| formula | case | theory | remark | result |
|---|---|---|---|---|
| the gas-phase protolysis SiHCl3 + HBr → SiBrCl3 + H2 | - | PW6B95-D3(BJ)//ωB97X-D3(BJ) | the same calculation in ωB97M-V missed its lab check on activation energies | activation enthalpy at 298 K (from separated reactants, singlet path) 166.6 kJ/mol |
| second intermediate in the aqueous cleavage of the Si-N bond of Si(OSi(OH)3)(OH)2-NHSiH3 (a cluster model of nitride with silica on it) by HO2⁻ (keeping its O-O bond) | 3 further explicit waters, etchant at 1 mol/L, associative path; at this point: adduct | ωB97M-V/SMD//B3LYP-D4 | - | Si-N Wiberg bond order (bond to the leaving group) 0.40; intrinsic atomic orbital charge on the central Si 1.85 e; intrinsic atomic orbital charge on the leaving N -0.94 e |